| Compound | Space group | System | Functional | Mean outward displacement of first-shell atoms from the defect site [Å] | Largest displacement of a host atom [Å] |
|---|---|---|---|---|---|
| Al1 Bi1 Mg14 | P-6m2, #187 | neutral magnesium monovacancy (next to 2 Al and 10 Mg), simulation box of 32 atoms | GGA-PBE | -0.053 | 0.179 |
| Pd3Cu | I4/mmm | neutral Pd vacancy (site 2 of 2), 32-atom cell | GGA-PBEsol | -0.041 | 0.059 |